First-principles data

Task: estimate the GGA-PBE result for a sheet of SnBiSbS4 (remark: doubtful).
Answer: electron affinity 5.19 eV

Task: estimate the HSE result for a freestanding sheet of HfSe2 (hafnium(IV) selenide) (on the lattice of HfS2).
Answer: electron affinity 4.90 eV